Formula; Case; Functional; Remark; Result
Al(CH3)Cl* → Al(CH3)* + Cl* on Cu(111); -; harmonic transition-state theory on optB88-vdW//rev-vdW-DF2; "the same calculation in rev-vdW-DF2 missed its lab check on barriers; the saddle has no imaginary mode on a rigid slab"; "log10 of the forward rate constant in s⁻¹ (200 °C) 9.2; log10 of the forward rate constant in s⁻¹ (300 °C) 9.7; log10 of the forward rate constant in s⁻¹ (400 °C) 10.1; log10 of the backward rate constant in s⁻¹ (300 °C, per site at unit coverages) 12.1"
surface step MoCl2* + H* ⟶ MoCl* + HCl* on tetragonal MoSi2(112) terminated by Si; -; harmonic transition-state theory on RPBE//rev-vdW-DF2; -; "log10 of the forward rate constant in s⁻¹ (200 °C, per site at unit coverages) -3.9; log10 of the forward rate constant in s⁻¹ (300 °C, per site at unit coverages) -0.8; log10 of the forward rate constant in s⁻¹ (400 °C, per site at unit coverages) 1.4; log10 of the backward rate constant in s⁻¹ (300 °C, per site at unit coverages) 9.1"
the reaction Ni(CH3CH(CH2)NCHCHNCH(CH3)CH3)(iPr-dad)* → Ni(iPr-dad)* + CH3CH(CH2)NCHCHNCH(CH3)CH3* on Ni-terminated δ-Ni2Si(100) (axes b < a < c); iPr-dad: 1,4-diisopropyl-1,4-diazabutadiene; harmonic transition-state theory on RPBE//rev-vdW-DF2; the barrier may be too low, as DFT didn't follow the whole path; "log10 of the forward rate constant in s⁻¹ (200 °C) 12.6; log10 of the forward rate constant in s⁻¹ (300 °C) 12.8; log10 of the forward rate constant in s⁻¹ (400 °C) 13.0; log10 of the backward rate constant in s⁻¹ (300 °C, per site at unit coverages) 3.5"
reaction Ir(MeCp)* + O* → Ir* + cyclo[C(CH3)(O)CHCHCHCH]* on Ir(211); -; harmonic transition-state theory on optB88-vdW//rev-vdW-DF2; "the same calculation in rev-vdW-DF2 missed its lab check on barriers; the saddle is only one stage's, and another may be higher; the barrier may be too low, as DFT didn't follow the whole path; DFT didn't follow the whole path"; "log10 of the forward rate constant in s⁻¹ (200 °C, per site at unit coverages) -21.3; log10 of the forward rate constant in s⁻¹ (300 °C, per site at unit coverages) -15.5; log10 of the forward rate constant in s⁻¹ (400 °C, per site at unit coverages) -11.4; log10 of the backward rate constant in s⁻¹ (300 °C, per site at unit coverages) -5.9"
*SiI3CH3 → *SiI2CH3 + *I on Mo3Si(110) (Si-terminated); -; harmonic transition-state theory on r²SCAN+rVV10//rev-vdW-DF2; the same calculation in rev-vdW-DF2 missed its lab check on barriers; "log10 of the forward rate constant in s⁻¹ (200 °C) 11.0; log10 of the forward rate constant in s⁻¹ (300 °C) 11.3; log10 of the forward rate constant in s⁻¹ (400 °C) 11.5; log10 of the backward rate constant in s⁻¹ (300 °C, per site at unit coverages) 6.0; log10 of the reaction probability per collision from the gas (300 °C) 0.0"
the reaction CH3C(CH2)CH3* → CH3C(CH2)CH2* + H* on W(110); -; harmonic transition-state theory on rev-vdW-DF2; this method missed its lab check on barriers; "log10 of the forward rate constant in s⁻¹ (200 °C) 8.5; log10 of the forward rate constant in s⁻¹ (300 °C) 9.4; log10 of the forward rate constant in s⁻¹ (400 °C) 10.0; log10 of the backward rate constant in s⁻¹ (300 °C, per site at unit coverages) 0.9; log10 of the reaction probability per collision from the gas (300 °C) 0.0"
*AlH(CH3)2Br → *Al(CH3)2Br + *H on Al3Ta(110) (Al-terminated); -; harmonic transition-state theory on optB88-vdW//rev-vdW-DF2; the same calculation in rev-vdW-DF2 missed its lab check on barriers; "log10 of the forward rate constant in s⁻¹ (200 °C) 6.1; log10 of the forward rate constant in s⁻¹ (300 °C) 7.1; log10 of the forward rate constant in s⁻¹ (400 °C) 7.7; log10 of the backward rate constant in s⁻¹ (300 °C, per site at unit coverages) 9.3"
CH3CH(CH3)OH* → CH3CH(CH3)O* + H* on Ni(111); -; harmonic transition-state theory on RPBE//rev-vdW-DF2; -; "log10 of the forward rate constant in s⁻¹ (200 °C) 3.6; log10 of the forward rate constant in s⁻¹ (300 °C) 5.3; log10 of the forward rate constant in s⁻¹ (400 °C) 6.5; log10 of the backward rate constant in s⁻¹ (300 °C, per site at unit coverages) 2.5; log10 of the reaction probability per collision from the gas (300 °C) -12.5"
the reaction CH2C* → CHC* + H* on Si-terminated TiSi(210) (axes b < c < a); -; harmonic transition-state theory on RPBE//rev-vdW-DF2; -; "log10 of the forward rate constant in s⁻¹ (200 °C) 1.9; log10 of the forward rate constant in s⁻¹ (300 °C) 3.9; log10 of the forward rate constant in s⁻¹ (400 °C) 5.3; log10 of the backward rate constant in s⁻¹ (300 °C, per site at unit coverages) 7.9"
reaction Ti(CH3CH(CH3)O)(CH3C(CH3)O)* → Ti(CH3CH(CH3)O)* + CH3C(CH3)O* on Al-terminated γ-TiAl(110); -; harmonic transition-state theory on r²SCAN+rVV10//rev-vdW-DF2; "the same calculation in rev-vdW-DF2 missed its lab check on barriers; the energy of spin polarization is rev-vdW-DF2's; the slab's lower magnetic state isn't used"; "log10 of the forward rate constant in s⁻¹ (200 °C) -6.4; log10 of the forward rate constant in s⁻¹ (300 °C) -3.0; log10 of the forward rate constant in s⁻¹ (400 °C) -0.7; log10 of the backward rate constant in s⁻¹ (300 °C, per site at unit coverages) 4.0"
reaction Al(C2H5)2(Cp)* → Al(C2H5)2* + (Cp)* on Al/Rh-terminated RhAl(110); -; harmonic transition-state theory on rev-vdW-DF2; this method missed its lab check on barriers; "log10 of the forward rate constant in s⁻¹ (200 °C) 7.6; log10 of the forward rate constant in s⁻¹ (300 °C) 8.8; log10 of the forward rate constant in s⁻¹ (400 °C) 9.7; log10 of the backward rate constant in s⁻¹ (300 °C, per site at unit coverages) 7.9; log10 of the reaction probability per collision from the gas (300 °C) 0.0"
dissociation step *CH2NH2 → *CH2 + *NH2 on the (110) facet of CoAl terminated by both Al and Co; -; harmonic transition-state theory on RPBE//rev-vdW-DF2; -; "log10 of the forward rate constant in s⁻¹ (200 °C) 7.1; log10 of the forward rate constant in s⁻¹ (300 °C) 8.3; log10 of the forward rate constant in s⁻¹ (400 °C) 9.1; log10 of the backward rate constant in s⁻¹ (300 °C, per site at unit coverages) 4.5"